First-principles data

SnGe3 [R-3m] / BEEF-vdW / density of states within about 0.4 eV of the Fermi level 0.072 states/eV per atom
Cu3NiTe2Se2 [Cmm2] / HSEsol (remark: doubtful: the cells may differ in a second way, such as a distortion that only some of them made, so their differences needn't come from the stated change) / density of states within about 0.4 eV of the Fermi level 0.408 states/eV per atom
BaCaPt [P4/nmm] / WC (remark: doubtful: it includes the strain energy of another functional's geometry) / formation energy -0.6 eV/atom
Co4 Fe1 Mn1 Ni8 [Cm] / PET-OMat-S (machine-learned potential) / volume 11 Å³/atom